Computed values

With PBEsol, we obtain for Ti3MoNi2 (P4/mmm) a formation energy of -0.3 eV/atom.